## reaction Mo(PF3)6* → Mo(PF3)5* + PF3* on Si-terminated tetragonal MoSi2(112) precovered with 15.7 Si per nm², 1.65 nm² cell
harmonic transition-state theory on rev-vdW-DF2 results
remark: this method missed its lab check on clean surfaces' barriers; the surface itself rearranges; the layer rearranges into a lower form than its reference; the search may have missed a lower arrangement of the layer; the layer is metastable
log10 of the forward rate constant in s⁻¹ (200 °C): 2.9
log10 of the forward rate constant in s⁻¹ (300 °C): 4.7
log10 of the forward rate constant in s⁻¹ (400 °C): 6.0
log10 of the backward rate constant in s⁻¹ (300 °C, per site at unit coverages): -0.5
log10 of the reaction probability per collision from the gas (300 °C): -5.2

## interstitial Tl in amorphous SiO2, charge +1, Fermi level at mid-gap, mean over cells' lowest sites
HSE06 on r2SCAN geometries results
remark: not checked against measurements; a learned potential made the glass
solution energy (against a free Tl atom): -2.22 eV

## the gas-phase oxidative addition Ir(EtCp) + CH3OH → IrH(CH3O)(EtCp)
PW6B95-D3(BJ)//ωB97X-D3(BJ) results
remark: the same calculation in ωB97M-V missed its lab check on activation energies; strong spin-orbit coupling is left out
activation enthalpy at 298 K (from separated reactants, singlet path): -70.8 kJ/mol

## non-crystalline HfO2 with 6.7 surface OH groups per square nanometer, reaction O-H* + Hf(NMe2)4 → O-Hf(NMe2)3* + HNMe2 (Hf(NMe2)4 = tetrakis(dimethylamido)hafnium) at a full inhibitor layer of 1,2,4-triazole (bound by triazole + OH* → C2H2N3* + H2O; 4.2 per nm²), less one molecule per cell,, 1.19 nm² cell
ωB97M-V//r2SCAN+rVV10 results
remark: not checked against measurements; one patch of a glass that a learned potential made; the top may be a constrained point on the way into the layer
transition-state energy (relative to the separated reactants): -0.88 eV
shift of the transition-state energy by the inhibitor (inhibited less uninhibited surface, each at its best site): 1.25 eV

## BCl3 adsorbed on bare amorphous InGaZnO4, coverage 0.86 per nm², reacted: split into BCl2 (on O and Zn) and Cl (on Ga), 1 B-Cl bond opened
RPBE-D3//r2SCAN+rVV10 results
remark: not checked against measurements; one small patch, and a learned potential made the glass; other products may be lower
reactive adsorption energy from the gas (negative if exothermic): -2.76 eV

## one Ne atom on freestanding O-doped porous graphene (one C₆ ring removed, O substituting for the 6 rim atoms)
r2SCAN+rVV10 results
remark: r2SCAN+rVV10 missed its lab check on the few such cases measured; only a gas that has settled in a well meets a barrier
energy relative to the free gas (at the transition state for passing through): -0.040 eV

## B in place of one Ti atom 1.1 Å below the Si/Ti-terminated Ti5Si3(0001) surface, B relaxes off the site
rev-vdW-DF2 results
height of B above the clean surface's top atoms: -0.07 Å
displacement of B from the lattice site: 1.06 Å
distance from B to the nearest Si: 2.12 Å
Bader charge of B: -1.00 e
largest displacement of a host atom: 0.24 Å

## F-terminated amorphous SiO2 (4.1 F nm⁻²), reaction RuO4 → RuO4* (with its Ru=O added across a bond of the surface's Si, which opens), 1.45 nm² cell
rev-vdW-DF2//r2SCAN+rVV10 results
remark: r2SCAN+rVV10 missed its lab check on barriers; a higher saddle may lie on the way; an unconfirmed saddle; one patch of a glass that a learned potential made; the slab has a lower form
activation barrier (from the adsorbed state): 1.01 eV
transition-state energy (relative to the separated reactants): 0.61 eV

## C96H54 model of a-C:H at 36 at% H, one H2O molecule, at one cell's bottleneck, in a ring of 17 C atoms, centred 1.56 Å from the nearest atom of the undisturbed glass, closest contact O to H 1.92 Å
r2SCAN+rVV10 results
remark: the glass is a bond-switching model; for the intact gas, which may also react with the glass
length of the hop over the barrier: 4.5 Å
largest net move of an atom of the glass in the hop over the barrier: 0.4 Å
barrier of that single hop from its shallower side (at coarser settings): 0.99 eV
barrier of that single hop from its deeper side (at coarser settings): 1.23 eV

## ZrSi2 (Cmcm, no. 63), 0.2 at.% excess Zr
r2SCAN + transition-state theory with r2SCAN vibrations results
remark: this method missed its lab check on diffusion in compounds; a lower path may exist
Arrhenius activation energy at 300 °C of the net-transport (not tracer) diffusivity of Zr (along a): 2.26 eV
log10 of the net-transport (not tracer) diffusivity of Zr in cm²/s at 100 °C (along a): -38.4
log10 of the net-transport (not tracer) diffusivity of Zr in cm²/s at 300 °C (along a): -27.8
log10 of the net-transport (not tracer) diffusivity of Zr in cm²/s at 400 °C (along a): -24.8
prefactor of the net-transport (not tracer) diffusivity of Zr (along a): 1e-08 cm²/s
activation volume of the net-transport (not tracer) diffusivity of Zr (along a): -1.38 atomic volumes

## the product complex of the gas-phase protolysis IrF6 + (CH3)3CNH2 → Ir((CH3)3CNH)F5 + HF, quartet
PBE0-D3(BJ)//ωB97X-D3(BJ) results
remark: not checked against measurements; strong spin-orbit coupling is left out
enthalpy at 298 K relative to the separated reactants: -150.5 kJ/mol

## Cl atom loss from gaseous OsCl3 to form OsCl2
r2SCAN-D4//ωB97X-D3(BJ) results
remark: not checked against measurements
bond dissociation energy at 0 K: 3.67 eV

## Cu2O(100) with 5.6 bridging OH/nm² (model of native copper oxide), Hf(NO3)4 adsorbed, 1.43 nm² cell
r2SCAN+rVV10 results
shortest distance from the molecule's Hf to the surface's O: 2.20 Å
shortest distance from the molecule's O to the surface's H: 1.94 Å
elongation of the molecule's most stretched Hf-O bond on adsorption: 5 %
net Bader charge of the adsorbed molecule: -0.21 e

## Si(OSiH3)3-H + NH2O⁻ (Si-H cleavage in water, Si native oxide cluster model), 3 further explicit waters, etchant at 1 mol/L, an alternative to the lowest path found, associative path
r2SCAN-D4/SMD//B3LYP-D4 results
remark: this method missed its lab check
Gibbs energy barrier at 25 °C (largest rise from the reactants or any minimum reached first): 55.0 kJ/mol

## Ta(CH3)2(NH2)Cl2* → Ta(CH3)2(NH)Cl2* + H* on the N-terminated ε-TaN(10-11) surface
rev-vdW-DF2 results
remark: this method missed its lab check; a reactant or product has no intact minimum
activation barrier from the adsorbed reactant: 1.15 eV

## B substituting for one Co atom at a depth of 2.1 Å in Al/Co-terminated CoAl(110), B relaxes off the site
rev-vdW-DF2 results
remark: this method missed its lab check on pure metals; reference state: run without spin, though it may be magnetic
segregation energy (from the like site 4.1 Å deep, negative if this site is favored): -1.20 eV

## anatase polymorph of TiO2 with 1 O-site vacancy and substitution of 2 Ti by Al per 12 formula units, lowest arrangement found, stress-free, space group C2/m
r2SCAN+rVV10 results
remark: not checked against measurements
share of O in the valence band edge: 0.96
share of Ti in the conduction band edge: 0.94
share of O in the conduction band edge: 0.06

## Ru(0001) surface with a 1/4 ML p(2×2) oxygen adlayer in hcp hollow sites, C atom (bonded to 3 H and C) of intact adsorbed BuOH, coverage 0.99 per nm²
PBEsol ΔSCF on r2SCAN+rVV10 geometries results
remark: its lab check passed, but had no case like this; the hole is probably overscreened in this small cell
core-level C 1s binding energy (from the Fermi level, calibrated to one measured line): 284.37 eV

## the gas-phase dissociation SnF2Cl⁺ → SnF2 + Cl⁺
ωB97M-V//ωB97X-D3(BJ) results
remark: not checked against measurements
dissociation energy at 0 K: 5.02 eV

## H-elimination step cyclo[C(CH2CH3)CH2CH2CHCHCH]* → cyclo[C(CH2CH3)CH2CHCHCHCH]* + H* on an Mo(111) slab
rev-vdW-DF2 results
remark: not checked against measurements
reaction energy (each species adsorbed separately): -0.21 eV

## the gas-phase reaction CF3 → CF2 + F
a collision-limit estimate on PBE0-D3(BJ) results
remark: not checked against measurements
log10 of an upper bound on the high-pressure rate constant in s⁻¹ (200 °C): -24.5
log10 of an upper bound on the high-pressure rate constant in s⁻¹ (300 °C): -17.2
log10 of an upper bound on the high-pressure rate constant in s⁻¹ (400 °C): -12.2

## NbAs (I41md, no. 109), freestanding 0.45 nm (112) film, 4 atomic layers, unlike faces with the top one Nb-terminated, 300 K, current along [11-1]
r2SCAN results
remark: not checked against measurements; gapped, so only thermal carriers conduct and the value is very unsure
ballistic conductance per width: 0.0325 G₀/nm
ballistic conductance per cross-sectional area: 0.0056 ×10¹⁵ S/m²
ratio to the bulk's ballistic conductance per area: 0.187
ratio to the bulk's conductivity (at the same constant relaxation time): 0.103

## beta-Ga2O3 (C2/m), In on Ga's site, octahedral Ga site, neutral, 1e20 defects/cm³, axes b < c < a
r2SCAN + T-matrix and Boltzmann transport results
remark: this method missed its lab check
lattice thermal conductivity at 300 K (along a): 13.1 W/(m K)
lattice thermal conductivity at 300 K (along b): 21.0 W/(m K)
lattice thermal conductivity at 300 K (perpendicular to a and b): 16.8 W/(m K)

## one Ta atom on unsupported monolayer h-BN with one missing N atom
rev-vdW-DF2 on r2SCAN+rVV10 geometries results
remark: the same calculation in r2SCAN+rVV10 missed its lab check; a lower state that displaces an atom of the sheet isn't counted
binding energy (at its deepest site, against the free atom, positive if bound): 5.07 eV
energy relative to an adatom on the pristine sheet (at its deepest site): -4.40 eV